First-principles data

Mo (#229), substitutional Ru-Cl pair (both on Mo sites), 108-atom host supercell / r2SCAN / Ru–Cl separation in the most stable configuration found 3.06 Å
vapor-phase ligand metathesis of Ru(CH3)2Cl2 with Al(CH3)3 giving Ru(CH3)3Cl and Al(CH3)2Cl / ωB97X-D3(BJ) / r(Ru–Cl) of the reacting bond in the first reactant 2.22 Å / MBO of the reacting Ru–Cl bond in reactant 1 1.02 / Hirshfeld partial charge on the Ru atom of the first reactant 0.53 e / second reactant's reacting Al–C bond length 1.96 Å / Mayer bond order of the second reactant's reacting aluminum–carbon bond 1.05 / Hirshfeld partial charge on the Al atom of the second reactant 0.59 e